Calculated properties

| Crystal | Case | Method | Remark | Result |
|---|---|---|---|---|
| antipolar Pbca ZrO<sub>2</sub> (001) slab in vacuum (2 cation layers) | indexed on a 10.1 × 5.3 × 5.1 Å cell, bare | r²SCAN on r²SCAN+rVV10 geometries | not checked against measurements; the film left that phase as it relaxed, and what it became depends on the search | surface excess energy per unit area relative to the parent crystal, averaged over both sides 1.336 J m⁻²; energy difference E − E<sub>m</sub> (m: bulk monoclinic P21/c phase) 1144.8 meV per cation; abs. face-to-face vacuum-level offset 0.00 eV |
| Pca2_1 HfO<sub>2</sub> (001) slab in vacuum (6 cation layers) | polar axis c, with 2 HCl taken up on each face per 26 Å² cell, faces named by its polarization as cut | PBEsol on r²SCAN+rVV10 geometries | not checked against measurements; the film left that phase as it relaxed, and what it became depends on the search | surface excess energy per unit area relative to the parent crystal and gaseous HCl at 0 K, averaged over both sides -0.143 J m⁻²; energy with respect to the bulk monoclinic (P21/c) phase and isolated HCl at 0 K 21.0 meV per cation |
| Pca2_1 Hf<sub>0.5</sub>Zr<sub>0.5</sub>O<sub>2</sub> (101) slab in vacuum (8 cation layers) | polar axis c, Hf and Zr in alternate planes, at -1.5% biaxial strain, bare, faces named by its polarization as cut | r²SCAN on r²SCAN+rVV10 geometries | not checked against measurements; the film left that phase as it relaxed, and what it became depends on the search | surface excess energy per unit area, averaged over both sides and referenced to the equally strained crystal 1.921 J m⁻²; energy with respect to strain-free monoclinic bulk (P21/c) 614.6 meV per cation; vacuum level (VL) offset of the +P face with respect to the −P face 0.19 eV |